| crystal | symmetry | theory | remark | formation energy from the elements [eV per atom] |
|---|---|---|---|---|
| T2-MgAl₂C₂ | - | DFT-r2SCAN | - | -0.3 |
| MgHfSiO5 | Cc | r²SCAN+D3(BJ) | - | -3.3 |
| ZnHfO₃ | R3̄ | SevenNet-l3i5 (machine-learned potential) | - | -2.6 |
| YHfNbO₆ | P3̄1c | WC | doubtful: it includes the strain energy of another functional's geometry | -3.3 |